DFT results

Compound & Symmetry & Functional & Surface energy [J/m²] \\
\hline
Zr2SiAs3(001) surface & P-4m2 & r2SCAN & 0.80 \\